Calculated properties

r2SCAN+rVV10 gives C<sub>16</sub>H<sub>20</sub>N<sub>10</sub>O<sub>8</sub>Zn in P-1, no. 2 a conduction-band effective mass of 40.00 mₑ.

r2SCAN predicts that Rb<sub>4</sub>B<sub>9</sub>Se<sub>9</sub> in P-1, no. 2 has a conduction-band effective mass of 1.30 mₑ.

r2SCAN predicts that Na2Np2VS6 in C2/m has a conduction-band effective mass of 10.00 mₑ.

r2SCAN+rVV10 predicts that La7Br12Cl in R-3 has a conduction-band effective mass of 1.50 mₑ.

r2SCAN+rVV10 predicts that Na2HoYSe4 in P2/m has a conduction-band effective mass of 0.53 mₑ.

r2SCAN+rVV10 gives C<sub>14</sub>H<sub>8</sub>N<sub>2</sub>S<sub>2</sub> in P2<sub>1</sub>/c, no. 14 a conduction-band effective mass of 3.00 mₑ.

r2SCAN+U gives K<sub>2</sub>NiRhF<sub>6</sub> in I4/mmm, no. 139 a conduction-band effective mass of 1.40 mₑ.

r2SCAN gives Li<sub>3</sub>TaO<sub>4</sub> in I4/mmm, no. 139 a conduction-band effective mass of 0.52 mₑ.

r2SCAN predicts that CsCaPdF<sub>6</sub> in Imma, no. 74 has a conduction-band effective mass of 4.40 mₑ.

r2SCAN+U predicts that TiV3(PO4)6 in R3 has a conduction-band effective mass of 6.80 mₑ.

r2SCAN+rVV10 gives NpHICl in R3m, no. 160 a conduction-band effective mass of 17.00 mₑ.

r2SCAN predicts that LiGdNiPb in F-43m, no. 216 has a conduction-band effective mass of 0.74 mₑ.

r2SCAN+rVV10 predicts that Cs<sub>2</sub>GeOSeS in C2/m, no. 12 has a conduction-band effective mass of 0.46 mₑ.

r2SCAN gives K3Mo2O7Br in P63/mmc a conduction-band effective mass of 6.10 mₑ.

r2SCAN+rVV10 gives Rb<sub>3</sub>KCdCl<sub>6</sub> in R-3c, no. 167 a conduction-band effective mass of 0.53 mₑ.

r2SCAN+rVV10 predicts that Sr2AcPaSb4 in P2/m has a conduction-band effective mass of 1.20 mₑ.

r2SCAN+rVV10 predicts that Tl6I5Br in C2/m has a conduction-band effective mass of 0.32 mₑ.

r2SCAN predicts that Ag<sub>4</sub>CdSi<sub>2</sub>S<sub>7</sub> in Cc, no. 9 has a conduction-band effective mass of 0.25 mₑ.

r2SCAN+rVV10 predicts that NaAcSe<sub>2</sub> in R-3m, no. 166 has a conduction-band effective mass of 0.52 mₑ.

r2SCAN+rVV10 predicts that SiI<sub>2</sub>Br in C2/m, no. 12 has a conduction-band effective mass of 0.87 mₑ.

r2SCAN+rVV10 gives Cs<sub>4</sub>NpBr<sub>7</sub> in C2/m, no. 12 a conduction-band effective mass of 9.80 mₑ.

r2SCAN+rVV10 predicts that RaCaBr4 in P2/c has a conduction-band effective mass of 0.35 mₑ.

r2SCAN gives NaCmNb4O12 in I4/mmm a conduction-band effective mass of 0.48 mₑ.

r2SCAN+rVV10 predicts that TlPbYCl<sub>6</sub> in P-31c, no. 163 has a conduction-band effective mass of 2.00 mₑ.